DFT results

Ti-Co-Ga compound TiCo2Ga [Fm-3m], (001) biaxial strain, ε∥ = +4.5%, ε⊥ = 0 | LDA | electronic DOS in a window of about ±0.2 eV centered on the Fermi energy 0.780 states/eV per atom | average band velocity magnitude at EF 2.273 10⁵ m/s | spin polarization near the Fermi level 16.57 % | maximum local spin moment 0.407 μ_B | total energy per atom referenced to zero strain 60.58 meV per atom | avg. in-plane stress (+ = tension) 17.15 GPa
Cu2PtAl3 [Cmmm] | PBEsol | electronic DOS in a window of about ±0.2 eV centered on the Fermi energy 0.267 states/eV per atom | modulus of rigidity (Hill average) 52.04 GPa | Hill-averaged Young's modulus 140.0 GPa | Poisson's ratio (Voigt–Reuss–Hill average) 0.345 | longitudinal wave velocity of the polycrystalline aggregate 5.162 km/s | vt (polycrystal) 2.510 km/s
W-Mo compound WMo2 [Cmcm] | r2SCAN | electronic DOS in a window of about ±0.2 eV centered on the Fermi energy 0.517 states/eV per atom | orientationally averaged unscreened plasma frequency 7.670 eV | ρ0λ averaged over transport directions 7.668 10⁻¹⁶ Ω m²
W3VC2Si2 [P3m1] | r2SCAN | electronic DOS in a window of about ±0.2 eV centered on the Fermi energy 0.495 states/eV per atom
Ca3AuN [Pm-3m], -2.4% uniaxial strain along [001] | r2SCAN | electronic DOS in a window of about ±0.2 eV centered on the Fermi energy 0.494 states/eV per atom | total energy per atom referenced to zero strain 4.630 meV per atom | axial stress under uniaxial loading (tensile positive) -2.844 GPa
La2GaAl2Ge (lanthanum gallium aluminum germanide) [P-6m2], (0001) biaxial strain, ε∥ = +1%, ε⊥ = 0 | WC | electronic DOS in a window of about ±0.2 eV centered on the Fermi energy 0.450 states/eV per atom | total energy per atom referenced to zero strain 2.883 meV per atom | avg. in-plane stress (+ = tension) 1.948 GPa
Ba-La-Cu compound BaLaCu4 [P6/mmm] | HSE06 (remark: doubtful) | electronic DOS in a window of about ±0.2 eV centered on the Fermi energy 0.564 states/eV per atom
Cu-Al compound Cu3Al [I4/mmm] | r²SCAN+rVV10 | electronic DOS in a window of about ±0.2 eV centered on the Fermi energy 0.296 states/eV per atom | average band velocity magnitude at EF 9.804 10⁵ m/s
Mn2AlSi (manganese aluminum silicide) [P4/mmm] | AM05 | electronic DOS in a window of about ±0.2 eV centered on the Fermi energy 0.992 states/eV per atom | average band velocity magnitude at EF 2.611 10⁵ m/s | spin polarization near the Fermi level -70.28 % | maximum local spin moment 1.204 μ_B
La-Pd-Bi compound LaPdBi2 [P4/nmm] | HSE06 | electronic DOS in a window of about ±0.2 eV centered on the Fermi energy 0.481 states/eV per atom | modulus of rigidity (Hill average) 26.10 GPa | Hill-averaged Young's modulus 68.65 GPa | elastic stiffness c11 106.5 GPa | elastic stiffness c12 50.39 GPa | elastic stiffness c13 39.02 GPa
Ru3Al2Si (ruthenium aluminum silicide) [P4/mmm] | PBEsol | electronic DOS in a window of about ±0.2 eV centered on the Fermi energy 0.598 states/eV per atom | modulus of rigidity (Hill average) 125.7 GPa | Hill-averaged Young's modulus 320.6 GPa | elastic stiffness c11 405.7 GPa | elastic stiffness c12 163.7 GPa | elastic stiffness c13 154.1 GPa
TaNb2N (tantalum niobium nitride) [C2/m] | r²SCAN+rVV10 | electronic DOS in a window of about ±0.2 eV centered on the Fermi energy 0.495 states/eV per atom | average band velocity magnitude at EF 4.230 10⁵ m/s
K6Hg3O (potassium mercury oxide) [C2/m] | LDA (VWN) | electronic DOS in a window of about ±0.2 eV centered on the Fermi energy 0.528 states/eV per atom
WMoSi2 [Imm2], on the lattice of WTiSi2 | rMS-RPBEl | electronic DOS in a window of about ±0.2 eV centered on the Fermi energy 0.764 states/eV per atom | average band velocity magnitude at EF 5.131 10⁵ m/s
TaWS3Te [P3m1] | HSE06+D3(BJ) | electronic DOS in a window of about ±0.2 eV centered on the Fermi energy 0.341 states/eV per atom
Ni2ZrGe2 (nickel zirconium germanide) [I4/mmm] | HSE06 | electronic DOS in a window of about ±0.2 eV centered on the Fermi energy 0.379 states/eV per atom
TaW3Mo4 [Pmmm], +0.75% biaxial strain in the (100) plane | LAK | electronic DOS in a window of about ±0.2 eV centered on the Fermi energy 0.461 states/eV per atom
Ta2ZrC3 [Immm] | SG4 | electronic DOS in a window of about ±0.2 eV centered on the Fermi energy 0.285 states/eV per atom
Rh2Ni2Mg3In [Fmmm], +3% biaxial strain in the (100) plane, other dimensions held | PBEsol | electronic DOS in a window of about ±0.2 eV centered on the Fermi energy 0.281 states/eV per atom | total energy per atom referenced to zero strain 21.11 meV per atom | avg. in-plane stress (+ = tension) 7.278 GPa
FeSi-type PtAl, [111] axis strained uniaxially by +2.4% | LDA | electronic DOS in a window of about ±0.2 eV centered on the Fermi energy 0.213 states/eV per atom
V5Mo3 [Pmm2] | r2SCAN | electronic DOS in a window of about ±0.2 eV centered on the Fermi energy 1.046 states/eV per atom
BaCd2Sb (barium cadmium antimonide) [P4mm] | HISS | electronic DOS in a window of about ±0.2 eV centered on the Fermi energy 0.429 states/eV per atom | average band velocity magnitude at EF 5.122 10⁵ m/s | elastic stiffness c11 68.15 GPa | elastic stiffness c12 14.75 GPa | elastic stiffness c13 18.78 GPa | elastic stiffness c33 46.45 GPa
HfMoB4 (hafnium molybdenum boride) [P6/mmm] | r2SCAN | electronic DOS in a window of about ±0.2 eV centered on the Fermi energy 0.356 states/eV per atom | modulus of rigidity (Hill average) 212.0 GPa | Hill-averaged Young's modulus 510.4 GPa | elastic stiffness c11 600.6 GPa | elastic stiffness c12 133.2 GPa | elastic stiffness c13 162.7 GPa
Li6Ag2B (lithium silver boride) [Fm-3m], at the lattice parameters of Pd6Ag2B | BEEF-vdW | electronic DOS in a window of about ±0.2 eV centered on the Fermi energy 0.415 states/eV per atom
Fe7CoN2 (iron cobalt nitride) [I4/mmm] | r2SCAN (remark: doubtful: two programs disagree under PBEsol) | electronic DOS in a window of about ±0.2 eV centered on the Fermi energy 0.737 states/eV per atom
FeSi-type PdGa | LDA (remark: doubtful) | electronic DOS in a window of about ±0.2 eV centered on the Fermi energy 0.243 states/eV per atom
ZrV2C2 (zirconium vanadium carbide) [Immm], at the lattice parameters of ZrTa2C2 | r2SCAN | electronic DOS in a window of about ±0.2 eV centered on the Fermi energy 0.444 states/eV per atom | orientationally averaged unscreened plasma frequency 3.258 eV | ρ0λ averaged over transport directions 18.11 10⁻¹⁶ Ω m²
Zr-In compound Zr5In3 [Cmmm], at the lattice parameters of Ti5In3 | AM05 | electronic DOS in a window of about ±0.2 eV centered on the Fermi energy 0.747 states/eV per atom
Nb2CdCl6 [C2/m] | r²SCAN+D3(BJ) | electronic DOS in a window of about ±0.2 eV centered on the Fermi energy 0.301 states/eV per atom
Zr2VAlN2 [Imm2] | r²SCAN+SOC (remark: doubtful: the average over energy may be far from the value at the Fermi level itself, and can even change the other way) | electronic DOS in a window of about ±0.2 eV centered on the Fermi energy 0.633 states/eV per atom
L12 Fe3Ga [Pm-3m], +3% shear deformation between [001] and [110] | vdW-DF-cx | electronic DOS in a window of about ±0.2 eV centered on the Fermi energy 0.569 states/eV per atom | average band velocity magnitude at EF 2.658 10⁵ m/s | spin polarization near the Fermi level -5.84 % | maximum local spin moment 2.304 μ_B | total energy per atom referenced to zero strain 4.322 meV per atom | shear stress component 3.952 GPa; vs experiment: unstrained Fe3Ga (Fm-3m): ordered moment = 1.5 μB (for Fe, 298 K, site A)
Ti-Mo compound Ti3Mo4 [R3m] | LDA | electronic DOS in a window of about ±0.2 eV centered on the Fermi energy 1.038 states/eV per atom